DFT results

At the r2SCAN, of the electrons alone, at long wavelengths level, BaSrCdSb2 (Cmc2_1) shows a birefringence δ of 0.126 and a n of 3.190.
According to a learned potential, harmonic, on a structure that the potential relaxed and DFT didn't, Na4LiMg2AlF12 (R3) has a minimum optical mode frequency at Γ from a machine-learning force field (MLFF, imaginary modes negative) of 71 1/cm, a highest Γ-point phonon frequency without LO-TO splitting (machine-learning potential) of 659 1/cm, a MLIP-predicted frequency of the softest cell-doubling mode (negative for an unstable mode) of 52 1/cm, a largest imaginary phonon frequency from a machine-learning potential (given as negative, 0 if none) of 0 1/cm, an upper limit of the phonon spectrum predicted by an ML potential of 689 1/cm and an average vibrational frequency calculated with a machine-learned force field of 296 1/cm.
According to r2SCAN+rVV10, CsAuIBr2 (I4/mmm) has a density ρ of 5.69 g/cm^3, an energy relative to competing phases of 17 meV atom⁻¹ and an atomization energy per atom of 2.74 eV/atom.
At the r2SCAN meta-GGA level, SrPdIn4 (Cmcm) shows a solar absorptivity of a planar surface of 28 %, a quasi-static Q_LSPR (−ε_1/ε_2) at 633 nm of 0.83, a reflectance at 633 nm of 72 % and a daylight transmittance at a film thickness of 10 nm of 24 %.
At the r2SCAN meta-GGA level, Sr2AlNbO6 (Fm-3m) shows a calculated Kane energy at the minimum direct band gap of 0.00 eV.
At the PBEsol, for the best-conducting or the mean polarisation level, Li2ZnGa (F-43m) (wavelength: 555, thickness: 10) shows a first plasmon energy E_p (best-conducting or mean polarisation) of 2.12 eV.
At the r2SCAN+rVV10 level, NbS2Cl2 (Cc) shows a net spin moment of 0.0 Bohr magnetons per atom.
According to r2SCAN+rVV10, TiAuGa (P6_3/mmc) has a mean atomic volume of 16 Å³ per atom.
At the r2SCAN meta-GGA level, CaRh2B2 (Fddd) shows a lowest principal value of ρ_e-ph at 300 K from the r2SCAN functional of 31.96 μΩ·cm, a resistivity ratio of the least conductive to the most conductive direction at the r2SCAN level of 2.02, a Ziman resistivity ρ_e-ph at T = 77 K (r²SCAN) of 4.28 μΩ·cm, a relative temperature coefficient of the electron-phonon resistivity, d(ln ρ)/dT, at 300 K of 0.418 % per K, a Drude mean free time of electrons at 300 K from the r2SCAN functional of 22.0 fs and a r2SCAN plasma frequency of 2.40 eV.
At the r2SCAN+rVV10 level, Zn2(NO3)Cl3 (C2) shows a mean atomic volume of 19 Å³ per atom.
At the HSE06 hybrid DFT level, LiSiBO4 (I-4) shows a ΔH_f of -2.7 eV/atom.
According to r2SCAN meta-GGA, BaThF6 (P-6m2) has a net spin moment of 0.0 Bohr magnetons per atom.
According to r2SCAN+rVV10, BaSn3I8 (R-3m) (remark: without LO-TO splitting) has a highest Γ-point phonon frequency of 147 1/cm.
According to r2SCAN+rVV10, rhombohedral Bi2Se3 (R-3m) has a ΔH_f of -0.4 eV/atom. As measured, Bi2Se3 (R-3m) has a formation enthalpy of -140.2 kJ/mol (298 K).
At the the Wannier-Mott model (on r2SCAN's masses and permittivity) level, Sr2CuAsF2 (P6_3/mmc) shows an effective Bohr radius of the Mott-Wannier exciton of 17.6 Å and a Wannier-Mott exciton binding energy of 0.072 eV.
At the PET-OMAD, Reuss's bound at 300 K (on a structure that the potential relaxed and DFT didn't) level, TiRuB (P-62m) shows a bulk modulus in the Reuss approximation at 300 K computed with a machine-learned force field of 224 GPa.